First-principles data

NbPd2Al3 (P4/mmm) / PET-OMat-S (machine-learned potential) / lowest ω_opt(Γ) (< 0 if imaginary) 81.59 1/cm
Ta3As (I-4) / GGA-PBEsol / lowest ω_opt(Γ) (< 0 if imaginary) 62.88 1/cm
Ag3Cd2BiO6 (No. 12) / MACE-MPA-0 (machine-learned potential) / lowest ω_opt(Γ) (< 0 if imaginary) 33.19 1/cm
Sc3Cu2Al (P4/mmm) / PET-OMat-S (machine-learned potential) / lowest ω_opt(Γ) (< 0 if imaginary) 95.79 1/cm
LaNiAgSi2 (No. 129) / PET-OMat-S (machine-learned potential) / lowest ω_opt(Γ) (< 0 if imaginary) 90.06 1/cm
V3Mo2 (R-3m) / GGA-PBEsol / lowest ω_opt(Γ) (< 0 if imaginary) 207.8 1/cm
Ir2CoNi (No. 119) / r²SCAN / lowest ω_opt(Γ) (< 0 if imaginary) 152.6 1/cm
HfPt2Cu (No. 59) / MACE-MPA-0 (machine-learned potential) / lowest ω_opt(Γ) (< 0 if imaginary) 71.68 1/cm
Co6Cu (No. 12) / r²SCAN / lowest ω_opt(Γ) (< 0 if imaginary) 128.9 1/cm
Mn2Al3Si2 (No. 8) / SevenNet-0 (machine-learned potential) / lowest ω_opt(Γ) (< 0 if imaginary) 110.6 1/cm
YZrZn2 (No. 123) / GGA-PBEsol / lowest ω_opt(Γ) (< 0 if imaginary) 118.0 1/cm
Hf2VTe6 (No. 12) / rVV10 / lowest ω_opt(Γ) (< 0 if imaginary) 41.22 1/cm
AlB2P2As (No. 119) / GGA-PBEsol / lowest ω_opt(Γ) (< 0 if imaginary) 142.3 1/cm
ZrTiAg (No. 107) / EAM (force field) / lowest ω_opt(Γ) (< 0 if imaginary) 110.4 1/cm
In2GaAlS6 (No. 15) / GGA-PBEsol / lowest ω_opt(Γ) (< 0 if imaginary) 41.27 1/cm
MnTiF6 (Fm-3m) / GGA-PBEsol / lowest ω_opt(Γ) (< 0 if imaginary) -26.67 1/cm